Relaxed structures from a DFT study of the etch step SOCl2(g) → Cl (on 1 Si) + SOCl (on 1 Ge) (SOCl2 breaking its S-Cl bond) on bare Si0.5Ge0.5(100), with buckled dimers (p(2×2))

They can include metastable forms, forms that only their symmetry keeps from distorting, and reference structures, such as a clean host or a free molecule. Many lattices were held, and may come from another functional. Learned potentials proposed many of the starting structures, and made any amorphous part.

A slab (2 Cl, 28 Ge, 16 H, 1 O, 1 S and 28 Si atoms), relaxed in r2SCAN+rVV10 with the first 32 atoms held:
76
Lattice="11.0667 0 0 0 11.0667 0 0 0 27.5" pbc="T T F"
H 3.598 0.842 6.015
H 9.121 0.841 6.005
H 4.704 1.916 6.021
H 10.257 1.954 6.036
H 0.807 3.582 6.037
H 6.372 3.599 6.017
H 1.93 4.685 6.029
H 7.483 4.721 6.046
H 9.133 6.326 6.044
H 3.584 6.371 6
H 4.724 7.489 6.036
H 10.237 7.505 6.044
H 0.831 9.102 6.049
H 6.342 9.119 6.042
H 1.928 10.234 6.017
H 7.467 10.225 6.018
Ge 2.767 0 6.959
Ge 8.3 0 6.959
Si 0 2.767 6.959
Ge 5.533 2.767 6.959
Ge 2.767 5.533 6.959
Si 8.3 5.533 6.959
Si 0 8.3 6.959
Si 5.533 8.3 6.959
Si 1.383 1.383 8.343
Ge 6.917 1.383 8.343
Si 4.15 4.15 8.343
Ge 9.683 4.15 8.343
Si 1.383 6.917 8.343
Si 6.917 6.917 8.343
Ge 4.15 9.683 8.343
Ge 9.683 9.683 8.343
Si 2.709 2.826 9.667
Si 0.044 5.524 9.698
Ge 5.546 5.517 9.731
Ge 2.763 8.265 9.748
Si 8.247 8.316 9.685
Si 5.539 11.062 9.718
Ge 0.004 0.037 9.772
Ge 8.35 2.718 9.796
Ge 4.094 1.405 10.985
Ge 9.653 6.91 10.981
Si 1.344 4.137 11.125
Si 6.96 4.144 11.073
Si 1.408 9.686 11.068
Ge 4.177 6.906 11.231
Ge 6.902 9.691 11.167
Si 9.731 1.385 11.26
Si 2.739 0.016 12.368
Ge 5.529 2.783 12.414
Si 8.283 5.548 12.374
Ge 11.015 8.346 12.393
Si 0.046 2.778 12.59
Ge 2.73 5.47 12.609
Si 5.562 8.301 12.629
Ge 8.337 11.049 12.671
Si 4.131 9.788 13.813
Si 1.495 1.363 13.852
Ge 9.593 4.177 13.908
Si 7.035 6.903 13.871
Ge 6.971 1.529 14.042
Ge 1.351 6.982 13.968
Si 9.66 9.523 13.988
Ge 4.074 4.005 14.059
Si 4.834 0.759 14.683
Si 6.199 4.865 14.662
Si 10.297 6.29 14.73
Si 0.505 10.559 14.872
Ge 2.276 8.945 15.093
Ge 8.621 7.88 15.525
Ge 3.088 2.238 15.555
Ge 7.88 3.309 15.565
O 0.506 10.737 16.639
S 1.508 9.861 17.474
Cl 0.543 8.099 17.844
Cl 0.752 10.887 19.432

A slab (2 Cl, 28 Ge, 16 H, 1 O, 1 S and 28 Si atoms), relaxed in r2SCAN+rVV10 with the first 32 atoms held:
76
Lattice="11.0667 0 0 0 11.0667 0 0 0 27.5" pbc="T T F"
H 3.598 0.842 6.015
H 9.121 0.841 6.005
H 4.704 1.916 6.021
H 10.257 1.954 6.036
H 0.807 3.582 6.037
H 6.372 3.599 6.017
H 1.93 4.685 6.029
H 7.483 4.721 6.046
H 9.133 6.326 6.044
H 3.584 6.371 6
H 4.724 7.489 6.036
H 10.237 7.505 6.044
H 0.831 9.102 6.049
H 6.342 9.119 6.042
H 1.928 10.234 6.017
H 7.467 10.225 6.018
Ge 2.767 0 6.959
Ge 8.3 0 6.959
Si 0 2.767 6.959
Ge 5.533 2.767 6.959
Ge 2.767 5.533 6.959
Si 8.3 5.533 6.959
Si 0 8.3 6.959
Si 5.533 8.3 6.959
Si 1.383 1.383 8.343
Ge 6.917 1.383 8.343
Si 4.15 4.15 8.343
Ge 9.683 4.15 8.343
Si 1.383 6.917 8.343
Si 6.917 6.917 8.343
Ge 4.15 9.683 8.343
Ge 9.683 9.683 8.343
Si 2.715 2.824 9.671
Si 0.045 5.525 9.701
Ge 5.541 5.522 9.73
Ge 2.771 8.256 9.749
Si 8.24 8.319 9.683
Si 5.538 11.061 9.714
Ge 0.01 0.032 9.77
Ge 8.341 2.727 9.795
Ge 4.094 1.391 10.988
Ge 9.636 6.906 10.976
Si 6.938 4.141 11.075
Si 1.364 4.152 11.128
Si 1.416 9.678 11.065
Si 9.731 1.391 11.239
Ge 4.181 6.905 11.248
Ge 6.883 9.68 11.166
Ge 5.494 2.79 12.406
Si 8.242 5.567 12.365
Ge 11.041 8.316 12.394
Si 2.762 11.049 12.38
Si 0.067 2.76 12.56
Ge 2.726 5.484 12.644
Ge 8.357 11.033 12.634
Si 5.541 8.325 12.66
Ge 9.694 4.263 13.826
Si 1.503 1.357 13.855
Si 7.034 6.927 13.871
Si 4.041 9.726 13.882
Ge 6.904 1.427 13.98
Ge 4.106 4.001 14.035
Ge 1.445 7.085 14.025
Si 9.661 9.528 13.995
Si 0.659 10.39 14.619
Si 4.774 0.699 14.702
Si 10.373 6.372 14.703
Si 6.077 5.051 14.916
Ge 7.802 3.388 15.133
Ge 8.635 7.885 15.511
Ge 2.377 8.875 15.511
Ge 3.087 2.256 15.562
O 6.105 5.234 16.679
S 7.06 4.302 17.513
Cl 6.03 2.568 17.834
Cl 6.288 5.31 19.479

A slab (2 Cl, 28 Ge, 18 H, 1 O, 1 S and 28 Si atoms), relaxed in r2SCAN+rVV10 with the first 32 atoms held:
78
Lattice="11.0667 0 0 0 11.0667 0 0 0 27.5" pbc="T T F"
H 3.598 0.842 6.015
H 9.121 0.841 6.006
H 4.704 1.916 6.02
H 10.257 1.954 6.036
H 0.807 3.582 6.037
H 6.372 3.599 6.016
H 1.93 4.685 6.029
H 7.483 4.721 6.046
H 9.133 6.326 6.044
H 3.584 6.371 6
H 4.724 7.488 6.036
H 10.237 7.505 6.044
H 0.831 9.102 6.049
H 6.342 9.119 6.042
H 1.928 10.234 6.016
H 7.467 10.225 6.018
Ge 2.767 0 6.959
Ge 8.3 0 6.959
Si 0 2.767 6.959
Ge 5.533 2.767 6.959
Ge 2.767 5.533 6.959
Si 8.3 5.533 6.959
Si 0 8.3 6.959
Si 5.533 8.3 6.959
Si 1.383 1.383 8.343
Ge 6.917 1.383 8.343
Si 4.15 4.15 8.343
Ge 9.683 4.15 8.343
Si 1.383 6.917 8.343
Si 6.917 6.917 8.343
Ge 4.15 9.683 8.343
Ge 9.683 9.683 8.343
Si 2.715 2.816 9.679
Si 0.057 5.506 9.703
Ge 5.537 5.531 9.725
Ge 2.767 8.268 9.747
Si 8.249 8.304 9.687
Si 5.533 11.056 9.724
Ge 0.007 0.039 9.764
Ge 8.343 2.735 9.789
Ge 4.087 1.385 11.009
Ge 9.654 6.888 10.973
Si 6.941 4.153 11.059
Si 1.41 9.694 11.059
Si 9.735 1.401 11.234
Si 1.37 4.135 11.155
Ge 4.166 6.9 11.242
Ge 6.888 9.664 11.169
Ge 0.029 8.272 12.347
Ge 5.51 2.797 12.377
Si 8.284 5.53 12.363
Si 2.749 11.039 12.417
Si 0.057 2.748 12.599
Ge 8.332 11.063 12.609
Ge 2.734 5.484 12.662
Si 5.522 8.32 12.659
Si 6.959 6.825 13.833
Si 1.517 1.366 13.921
Ge 9.652 4.229 13.861
Si 9.78 9.614 13.86
Si 4.01 9.68 13.915
Ge 6.863 1.437 13.955
Ge 4.159 3.998 14.017
Ge 1.377 7.061 13.984
Si 4.754 0.661 14.702
Si 0.733 10.381 14.706
Ge 8.859 7.73 15.008
Si 6.033 5.062 15.098
Si 10.608 6.03 15.123
Ge 7.783 3.34 15.182
Ge 2.383 8.769 15.547
Ge 3.143 2.276 15.56
Cl 6.942 9.918 16.545
H 8.158 2.988 16.63
H 10.839 5.674 16.553
Cl 5.632 5.733 17.025
S 8.626 8.707 17.163
O 9.816 9.57 17.27

A slab (2 Cl, 28 Ge, 16 H, 1 O, 1 S and 28 Si atoms), relaxed in r2SCAN+rVV10 with the first 32 atoms held:
76
Lattice="11.0667 0 0 0 11.0667 0 0 0 27.5" pbc="T T F"
H 3.598 0.842 6.015
H 9.121 0.841 6.006
H 4.704 1.916 6.02
H 10.257 1.954 6.036
H 0.807 3.582 6.037
H 6.372 3.599 6.016
H 1.93 4.685 6.029
H 7.483 4.721 6.046
H 9.133 6.326 6.044
H 3.584 6.371 6
H 4.724 7.488 6.036
H 10.237 7.505 6.044
H 0.831 9.102 6.049
H 6.342 9.119 6.042
H 1.928 10.234 6.016
H 7.467 10.225 6.018
Ge 2.767 0 6.959
Ge 8.3 0 6.959
Si 0 2.767 6.959
Ge 5.533 2.767 6.959
Ge 2.767 5.533 6.959
Si 8.3 5.533 6.959
Si 0 8.3 6.959
Si 5.533 8.3 6.959
Si 1.383 1.383 8.343
Ge 6.917 1.383 8.343
Si 4.15 4.15 8.343
Ge 9.683 4.15 8.343
Si 1.383 6.917 8.343
Si 6.917 6.917 8.343
Ge 4.15 9.683 8.343
Ge 9.683 9.683 8.343
Si 2.711 2.823 9.678
Si 0.055 5.51 9.702
Ge 5.549 5.52 9.727
Ge 2.77 8.258 9.744
Si 8.242 8.318 9.689
Si 5.527 11.061 9.725
Ge 0.006 0.028 9.769
Ge 8.347 2.734 9.787
Ge 4.071 1.385 11.008
Ge 9.622 6.866 10.965
Si 6.931 4.122 11.075
Si 1.409 9.668 11.066
Si 9.742 1.406 11.226
Si 1.37 4.148 11.152
Ge 4.187 6.908 11.227
Ge 6.892 9.69 11.175
Ge 5.489 2.777 12.41
Si 8.254 5.533 12.377
Ge 11.034 8.263 12.363
Si 2.731 11.032 12.414
Ge 8.302 0.068 12.619
Si 0.057 2.763 12.585
Ge 2.781 5.473 12.641
Si 5.521 8.339 12.648
Si 6.913 6.823 13.832
Si 9.763 9.688 13.846
Si 1.525 1.402 13.909
Ge 9.601 4.162 13.884
Si 4.066 9.759 13.893
Ge 6.977 1.59 14.041
Ge 4.196 4.035 14.04
Ge 1.542 7.116 13.997
Si 10.572 6.167 14.642
Si 4.861 0.742 14.652
Si 0.724 10.434 14.696
Ge 8.804 7.806 14.946
Si 6.099 5.038 15.137
Ge 3.177 2.279 15.539
Ge 7.906 3.328 15.604
Ge 2.44 8.873 15.556
Cl 7.049 9.925 16.625
Cl 5.55 5.839 16.991
S 8.708 8.664 17.167
O 9.921 9.493 17.259
